Computed values

## Σ7 (21-30) twin boundary in WC-type MoP
PBEsol results
remark: not checked against measurements
interfacial energy of the grain boundary: 1.135 J/m2